Compound	Space group	Case	Method	Remark	Formation energy per atom [eV per atom]
Ba2MgAu6Si	R-3m	-	r²SCAN+SOC	doubtful: it includes the strain energy of another functional's geometry	-0.59
HfAuIn	I4/mmm	-	r²SCAN+SOC	doubtful: it includes the strain energy of another functional's geometry	-0.42
RuGeSi	P4/nmm	-	r²SCAN-L	-	-0.20
InNi4Gd	F-43m	-	r²SCAN-L	doubtful: it includes the strain energy of another functional's geometry	-0.35
ordered Ta0.5Nb2.5W	I4/mmm	-	PET-MAD-S 1.6 (machine-learned potential)	-	-0.02
Mo3Nb2	R-3m	-	r²SCAN	-	-0.12
Sc2BiSbTe6	Pm	sheet, 1 layer	r²SCAN+rVV10	doubtful: it includes the strain energy of another functional's geometry	-0.73
BiIn	P-6m2	-	r²SCAN+SOC	-	0.12